Computed values

| Crystal | System | Theory | Remark | Shortest bond length Mo-Mo [Å] | Longest bond length Mo-Mo [Å] | Bond length Mo-Cl (to the adsorbate) [Å] |
|---|---|---|---|---|---|---|
| bare Mo(110) | surface Mo atom (bonded to 10 Mo, and to Cl of the adsorbate; level with the adsorbate-free surface's top heavy atom; one of 6 alike) beside the adsorbed product of the step MoOCl4 → MoOCl3* + Cl*, coverage 0.89 per nm² | r2SCAN+rVV10 | the product may have lower forms | 2.65 | 3.18 | 2.51 |